Simulation summary

When tetragonal Ni2TlS2 (101) [I4/mmm] (slab thickness = 7.1 Å) is calculated with DFT-LDA, the workfunction is 4.84 eV.